gaseous CH2CHCHCCH2, at 10 Pa with 100 Pa N2 as the bath gas
functional: unimolecular rate theory on ωB97M-V//PBE0-D3(BJ)
remark: this method missed its lab check on main-group rates; faster routes may be missing
upper-limit log10 k_tot (k_tot in s⁻¹), single-step unimolecular dissociation, all channels, 100 °C: -32.5
upper-limit log10 k_tot (k_tot in s⁻¹), single-step unimolecular dissociation, all channels, 200 °C: -22.0
upper-limit log10 k_tot (k_tot in s⁻¹), single-step unimolecular dissociation, all channels, 300 °C: -15.1
upper-limit log10 k_tot (k_tot in s⁻¹), single-step unimolecular dissociation, all channels, 400 °C: -10.3
lower bound on decomposition temperature T_dec, defined by a total one-step unimolecular rate of 0.01 s⁻¹: 685 °C

gaseous Ir(cod)Cp, 10 Pa in 100 Pa of N2, cod: 1,5-cyclooctadiene
functional: unimolecular rate theory on PBE0-D3(BJ)
remark: the same calculation in ωB97M-V missed its lab check on main-group rates; faster routes may be missing
upper-limit log10 k_tot (k_tot in s⁻¹), single-step unimolecular dissociation, all channels, 100 °C: -34.1
upper-limit log10 k_tot (k_tot in s⁻¹), single-step unimolecular dissociation, all channels, 200 °C: -23.2
upper-limit log10 k_tot (k_tot in s⁻¹), single-step unimolecular dissociation, all channels, 300 °C: -16.1
upper-limit log10 k_tot (k_tot in s⁻¹), single-step unimolecular dissociation, all channels, 400 °C: -11.0
lower bound on decomposition temperature T_dec, defined by a total one-step unimolecular rate of 0.01 s⁻¹: 705 °C

gaseous CH3CHNCH3, at 10 Pa with 100 Pa N2 as the bath gas
functional: unimolecular rate theory on CCSD(T)//PBE0-D3(BJ)
remark: the same calculation in ωB97M-V missed its lab check on main-group rates; faster routes may be missing
upper-limit log10 k_tot (k_tot in s⁻¹), single-step unimolecular dissociation, all channels, 100 °C: -24.1
upper-limit log10 k_tot (k_tot in s⁻¹), single-step unimolecular dissociation, all channels, 200 °C: -15.1
upper-limit log10 k_tot (k_tot in s⁻¹), single-step unimolecular dissociation, all channels, 300 °C: -9.2
upper-limit log10 k_tot (k_tot in s⁻¹), single-step unimolecular dissociation, all channels, 400 °C: -5.2
lower bound on decomposition temperature T_dec, defined by a total one-step unimolecular rate of 0.01 s⁻¹: 520 °C

gaseous Mo(CH2CHCH2)4, at 10 Pa with 100 Pa N2 as the bath gas
functional: unimolecular rate theory on CCSD(T)//PBE0-D3(BJ)
remark: the same calculation in ωB97M-V missed its lab check on main-group rates; the program warned about an electronic state
upper-limit log10 k_tot (k_tot in s⁻¹), single-step unimolecular dissociation, all channels, 100 °C: -10.0
upper-limit log10 k_tot (k_tot in s⁻¹), single-step unimolecular dissociation, all channels, 200 °C: -3.3
upper-limit log10 k_tot (k_tot in s⁻¹), single-step unimolecular dissociation, all channels, 300 °C: 1.1
upper-limit log10 k_tot (k_tot in s⁻¹), single-step unimolecular dissociation, all channels, 400 °C: 4.1
lower bound on decomposition temperature T_dec, defined by a total one-step unimolecular rate of 0.01 s⁻¹: 225 °C

gaseous ZnI2, at 10 Pa with 100 Pa N2 as the bath gas
functional: unimolecular rate theory on PBE0-D3(BJ)
remark: the same calculation in ωB97M-V missed its lab check on main-group rates
upper-limit log10 k_tot (k_tot in s⁻¹), single-step unimolecular dissociation, all channels, 100 °C: -30.7
upper-limit log10 k_tot (k_tot in s⁻¹), single-step unimolecular dissociation, all channels, 200 °C: -22.0
upper-limit log10 k_tot (k_tot in s⁻¹), single-step unimolecular dissociation, all channels, 300 °C: -16.4
upper-limit log10 k_tot (k_tot in s⁻¹), single-step unimolecular dissociation, all channels, 400 °C: -12.5

gaseous NHCHCHNH, 10 Pa in 100 Pa of N2
functional: unimolecular rate theory on ωB97M(2)//PBE0-D3(BJ)
remark: the same calculation in ωB97M-V missed its lab check on main-group rates; faster routes may be missing
upper-limit log10 k_tot (k_tot in s⁻¹), single-step unimolecular dissociation, all channels, 100 °C: -36.6
upper-limit log10 k_tot (k_tot in s⁻¹), single-step unimolecular dissociation, all channels, 200 °C: -25.2
upper-limit log10 k_tot (k_tot in s⁻¹), single-step unimolecular dissociation, all channels, 300 °C: -17.8
upper-limit log10 k_tot (k_tot in s⁻¹), single-step unimolecular dissociation, all channels, 400 °C: -12.6

gaseous Al(CH3)ClF, at 10 Pa with 100 Pa N2 as the bath gas
functional: unimolecular rate theory on ωB97M(2)//PBE0-D3(BJ)
remark: the same calculation in ωB97M-V missed its lab check on main-group rates
upper-limit log10 k_tot (k_tot in s⁻¹), single-step unimolecular dissociation, all channels, 100 °C: -31.9
upper-limit log10 k_tot (k_tot in s⁻¹), single-step unimolecular dissociation, all channels, 200 °C: -21.5
upper-limit log10 k_tot (k_tot in s⁻¹), single-step unimolecular dissociation, all channels, 300 °C: -14.8
upper-limit log10 k_tot (k_tot in s⁻¹), single-step unimolecular dissociation, all channels, 400 °C: -10.3
lower bound on decomposition temperature T_dec, defined by a total one-step unimolecular rate of 0.01 s⁻¹: 750 °C

gaseous MoF4, at 10 Pa with 100 Pa N2 as the bath gas
functional: unimolecular rate theory on CCSD(T)//PBE0-D3(BJ)
remark: the same calculation in ωB97M-V missed its lab check on main-group rates
upper-limit log10 k_tot (k_tot in s⁻¹), single-step unimolecular dissociation, all channels, 100 °C: -43.0
upper-limit log10 k_tot (k_tot in s⁻¹), single-step unimolecular dissociation, all channels, 200 °C: -30.4
upper-limit log10 k_tot (k_tot in s⁻¹), single-step unimolecular dissociation, all channels, 300 °C: -22.4
upper-limit log10 k_tot (k_tot in s⁻¹), single-step unimolecular dissociation, all channels, 400 °C: -17.0